silicon-I, substitutional selenium, charge state +1, 1 unpaired electron, free-carrier scattering neglected, defect concentration 1 × 10²⁰ cm⁻³, T = 300 K, RTA by r²SCAN + T-matrix and Boltzmann transport (remark: this method missed its lab check on dopants that give free carriers; leaves out scattering by the defect's spin or reorientation) => cut-off frequency below which phonon modes account for 50% of the lattice heat conduction 1.5 THz, phonon MFP at 50% thermal conductivity accumulation 1600 nm
β-gallium oxide, iron interstitial defect, defect charge +1, spin moment 3 μ_B, concentration 1·10²⁰ cm⁻³, neglecting scattering by free electrons and holes by PBEsol (partly with r²SCAN force constants) + T-matrix and Boltzmann transport (remark: the same calculation in r2SCAN missed its lab check on dopants that give free carriers; the defect's scattering is probably a little low; leaves out scattering by the defect's spin or reorientation; the longest shear waves are probably too slow; rough, as an atom is too loosely held to be harmonic) => mean defect scattering rate of 1 THz phonons 9.5 ns⁻¹